Computed values

Crystal; Space group; Case; Functional; Remark; Result; observed
monoclinic Ge₂Si₅; C2/m; -; r2SCAN50; -; "calculated maximum bandgap in the neighbourhood of the Fermi energy 3.132 eV; calculated HOMO-LUMO gap 3.132 eV"; -
Sc2S3; C2/c; -; MS2; -; "calculated maximum bandgap in the neighbourhood of the Fermi energy 1.421 eV; calculated HOMO-LUMO gap 1.421 eV"; Sc2S3 (Fddd): band gap 2.78 eV
Ca2Ru3O8; P1; Ir substituting for Ru (site 2 of 3), 1 in 6; r2SCANh; -; "calculated maximum bandgap in the neighbourhood of the Fermi energy 1.141 eV; calculated HOMO-LUMO gap 1.141 eV; M_tot per cell 5 Bohr magnetons; largest local magnetic moment (spin contribution) 1.298 Bohr magnetons"; -
Ge2AlTaO6; -; sheet; DFT-LDA; -; "calculated maximum bandgap in the neighbourhood of the Fermi energy 2.682 eV; calculated HOMO-LUMO gap 2.682 eV"; -
orthorhombic Cs₂ZrSe₃; Cmcm; point defect v_Zr (q = 0), 24-atom cell; HSE; -; "calculated maximum bandgap in the neighbourhood of the Fermi energy 1.354 eV; calculated HOMO-LUMO gap 1.354 eV"; -
stannite Cu₂ZnGeS₄; -; point defect Sn_S, 6.25% Sn; HISS; -; calculated maximum bandgap in the neighbourhood of the Fermi energy 0.343 eV; undoped Cu2ZnGeS4 (stannite, I-42m): band gap 2.25 eV (300 K, direct)
Hf₂SnS₆; -; 2D form; HISS; -; "calculated maximum bandgap in the neighbourhood of the Fermi energy 2.141 eV; calculated HOMO-LUMO gap 2.141 eV"; -
triclinic SrI₄; P-1; point defect v_Sr (q = 0), 30-atom cell; B3LYP; -; calculated maximum bandgap in the neighbourhood of the Fermi energy 1.737 eV; -
monoclinic Ga₅AlAs₃Sb₃; Pm; -; r2SCAN0; doubtful; "calculated maximum bandgap in the neighbourhood of the Fermi energy 1.060 eV; calculated HOMO-LUMO gap 1.060 eV"; -
CsPbF3; R3c; neutral Pb vacancy, 30-atom cell; GGA-PBEsol; -; "calculated maximum bandgap in the neighbourhood of the Fermi energy 3.026 eV; calculated HOMO-LUMO gap 0.432 eV"; -
monoclinic ordered Ga₀.₅Al₀.₅P₀.₅Sb₀.₅; P2/m; point defect P_Sb (q = 0), 32-atom cell; B1WC; doubtful; "calculated maximum bandgap in the neighbourhood of the Fermi energy 0.343 eV; calculated HOMO-LUMO gap 0.343 eV"; -
orthorhombic Al₄CO₄; Cmc2₁; point defect Mn_Al (site 3 of 3), 1 in 24; DSH; -; "calculated maximum bandgap in the neighbourhood of the Fermi energy 4.116 eV; calculated HOMO-LUMO gap 4.116 eV; M_tot per cell 4 Bohr magnetons; largest local magnetic moment (spin contribution) 3.946 Bohr magnetons"; -